First-principles data

| Crystal | Space group | Theory | Density of states N(E) averaged over approximately E_F ± 0.4 eV [states/eV per atom] |
|---|---|---|---|
| Bi4S3 (bismuth sulfide) | R-3m, rhombohedral | SOGGA11 | 0.162 |